Task: estimate the LAK on r2SCAN geometries result for an In atom (neighbours O at 2.11, 2.12, 2.22, 2.35 and 2.37 Å; H at 1.94 Å; nearest metal In at 3.29 Å; 1.94 Å from the defect) at an O vacancy holding one H (charge +1; as H on metal; the missing O was bonded to 3 In; nearest metals In at 1.9 Å, In at 2.2 Å, In at 2.8 Å, In at 3.3 Å and In at 3.6 Å) in amorphous In-Ga-Zn-O (In:Ga:Zn = 10:1:1) (remark: such values missed their lab check, which had only other elements; a learned potential made the glass).
Answer: quadrupole coupling C_Q of ¹¹⁵In -107 MHz and field-gradient asymmetry η 0.67

Q: What does HSE06 on r2SCAN geometries give for an In atom (bonded to 5 O; 2.90 Å from the defect) at interstitial H (charge -1; as a hydroxyl; nearest metals Ga at 2.3 Å, Zn at 2.4 Å, Zn at 2.7 Å, Ga at 2.8 Å and In at 2.9 Å) in low-density amorphous structure of InGaZnO4 at 5.53 grams per cubic centimetre (remark: such values missed their lab check, which had only other elements; a learned potential made the glass; metals trap two of the electrons, and in HSE06 such forms are almost never as stable as charge +1)?
A: The quadrupole coupling C_Q of ¹¹⁵In is -67 MHz.

Q: What does HSE06 on r2SCAN geometries give for an In atom (bonded to 7 O; 3.71 Å from the defect) at an O vacancy holding one H (charge -1; as H on metal; the missing O was bonded to 2 In and 2 Zn; nearest metals Zn at 1.8 Å, Zn at 1.9 Å, In at 2.1 Å, In at 2.5 Å and Zn at 3.6 Å) in amorphous In-Ga-Zn-O (In:Ga:Zn = 4:2:3) (remark: such values missed their lab check, which had only other elements; a learned potential made the glass; it may ionize in a larger cell; metals trap two of the electrons, and in HSE06 such forms are almost never as stable as charge +1)?
A: The quadrupole coupling C_Q of ¹¹⁵In is -103 MHz.

Task: estimate the HSE06 on r2SCAN geometries result for an In atom (bonded to 5 O at 2.08 to 2.23 Å) (the lower in coupling of 2 such) in amorphous-phase In2O3 (defect-free, quenched sample 4) (remark: such values missed their lab check, which had only other elements; a learned potential made the glass; the sign means little, as η is near 1).
Answer: quadrupole coupling C_Q of ¹¹⁵In -98 MHz

Q: What does r2SCAN give for an In atom (bonded to 5 O; 3.25 Å from the defect) at interstitial H (charge -1; as a hydroxyl; nearest metals Ga at 2.4 Å, In at 2.6 Å, Zn at 2.7 Å, In at 2.7 Å and In at 2.9 Å) in amorphous In-Ga-Zn-O (In:Ga:Zn = 3:1:2) (remark: such values missed their lab check, which had only other elements; a learned potential made the glass; metals trap two of the electrons, and in HSE06 such forms are almost never as stable as charge +1; includes a lasting rearrangement of the glass)?
A: The quadrupole coupling C_Q of ¹¹⁵In is 210 MHz and the field-gradient asymmetry η is 0.81.

Q: What does HSE06 on r2SCAN geometries give for an In atom (bonded to 6 O; to 5 O without the defect; 2.99 Å from the defect) at interstitial H (charge -1; as H on metal; nearest metals Ga at 1.8 Å, In at 2.1 Å, Zn at 2.6 Å, Zn at 2.7 Å and In at 3.0 Å) in amorphous In-Ga-Zn-O (In:Ga:Zn = 2:1:1) (remark: such values missed their lab check, which had only other elements; a learned potential made the glass; usually not the lowest form at this charge)?
A: The quadrupole coupling C_Q of ¹¹⁵In is 255 MHz.

Q: What does r2SCAN give for an In atom (bonded to 6 O at 2.05 to 2.43 Å) in amorphous In-Ga-Zn-O (In:Ga:Zn = 5:1:6) (defect-free, quenched sample 2) (remark: such values missed their lab check, which had only other elements; a learned potential made the glass)?
A: The quadrupole coupling C_Q of ¹¹⁵In is -239 MHz and the field-gradient asymmetry η is 0.66.

Task: estimate the r2SCAN with semicore states result for an In atom (bonded to 4 O at 2.03 to 2.08 Å) in amorphous In-Ga-Zn-O (In:Ga:Zn = 4:1:1) (defect-free, quenched sample 1) (remark: such values missed their lab check, which had only other elements; a learned potential made the glass).
Answer: quadrupole coupling C_Q of ¹¹⁵In 141 MHz